DFT results

Calculations on trigonal Ge2V2Te5 in #164 with hybrid DFT (HSE06) yield a computed VBM–CBM gap of 0.00 eV. Calculations on trigonal ordered Sc0.5Al0.5N in #156 (under an applied pressure of 12 GPa) with DFT-PBEsol yield a computed VBM–CBM gap of 3.27 eV. Measurements on unstrained GaP (sphalerite, F-43m) find a band gap of 2.24 eV (298 K). With GW (G0W0@PBEsol), we obtain for rhombohedral gallium phosphide (GaP) in #166 (ε_biax = -2.4% in the (10-10) plane) a computed VBM–CBM gap of 1.25 eV. With DFT (LDA), we obtain for trigonal ordered MoS0.5Se1.5 in #164 (ε_biax = +1.6% in the (0001) plane) a computed VBM–CBM gap of 0.33 eV. With hybrid DFT (HSE06), we obtain for trigonal ordered Sn0.375Ge0.375Si0.25 in #156 (under an applied pressure of 6 GPa) (remark: doubtful: the step to a band edge, which was taken from another method's bands, may not hold here) a computed VBM–CBM gap of 0.00 eV. With r²SCAN+rVV10, we obtain for calcite-type GaBO3 in #167 a computed VBM–CBM gap of 5.10 eV. Calculations on KFe2S6 in Fd-3m (at 8 GPa) with optB88-vdW (remark: not the ground state) yield a computed VBM–CBM gap of 0.00 eV. With DFT-PBE, we obtain for tetragonal lanthanum yttrium scandium oxide (La2YScO6) in #123 (under an applied pressure of 3 GPa) a computed VBM–CBM gap of 1.73 eV.